Cd4ZnSe5 in I-4, No. 82 was studied in HSE, where its unit-cell parameter a equals 9.569 angstrom, its unit-cell edge length c equals 6.051 angstrom, its density ρ equals 5.453 g/cm^3, its nearest-neighbor distance averaged over all atoms equals 2.566 angstrom and its mean Se–neighbor distance (4 nearest neighbors) equals 2.623 angstrom. Within r²SCAN, Zn3CdSe2Te2 in Pmm2, No. 25 is found to have a unit-cell parameter a of 4.233 angstrom, a lattice parameter b of 4.256 angstrom and a unit-cell edge length c of 12.01 angstrom. The Al_Ge defect in skutterudite Pt4SrGe12 (1 in every 24 substituted) was studied in r²SCAN, where its unit-cell parameter a equals 8.689 angstrom, its mean dopant–neighbour distance over the 4 closest atoms equals 2.600 angstrom and its relative change in mean atomic volume equals 0.199 %. Ni substituting for Co in RuFeCoGa in F-43m (1 in 8) was studied in r²SCAN, where its unit-cell parameter a equals 5.845 angstrom, its mean dopant–neighbour distance over the 8 closest atoms equals 2.549 angstrom and its relative change in mean atomic volume equals -0.005 %. CoYSi in P4/nmm, No. 129 was studied in GGA-PBEsol, where its unit-cell parameter a equals 3.903 angstrom and its unit-cell edge length c equals 6.637 angstrom. Within r²SCAN, the Zn_Pd defect in Ni6PdPt2 in P42/mnm, No. 136 (1 in every 4 substituted) is found to have a unit-cell parameter a of 7.701 angstrom, a unit-cell edge length c of 3.699 angstrom, a mean dopant–neighbour distance over the 12 closest atoms of 2.611 angstrom and a relative change in mean atomic volume of -0.574 %. Al3GaP3As in P3m1, No. 156 was studied in HSE, where its unit-cell parameter a equals 3.898 angstrom, its unit-cell edge length c equals 12.82 angstrom, its density ρ equals 3.136 g/cm^3, its nearest-neighbor distance averaged over all atoms equals 2.384 angstrom and its shortest interatomic distance d_min equals 2.377 angstrom. Within r2SCAN+rVV10, the As_Te defect (site 2 of 2) in W2S2SeTe in P3m1, No. 156 (1 in every 6 substituted) is found to have a unit-cell parameter a of 3.261 angstrom, a unit-cell edge length c of 26.32 angstrom, a mean dopant–neighbour distance over the 3 closest atoms of 2.549 angstrom and a relative change in mean atomic volume of -1.159 %.